Computed values

tetragonal scheelite bismuth vanadate, started as C2/c by PBEsol (remark: doubtful: it includes the strain energy of another functional's geometry) => energy relative to the I41/a structure -0.010 meV/atom
ZnNi2O4 in Cmcm by r²SCAN (remark: not the ground state; doubtful: it includes the strain energy of another functional's geometry) => energy relative to the I41/a structure 177.4 meV/atom
HfZrO4 (HZO) in P2_1/c by vdW-DF-cx => energy relative to the I41/a structure 52.13 meV/atom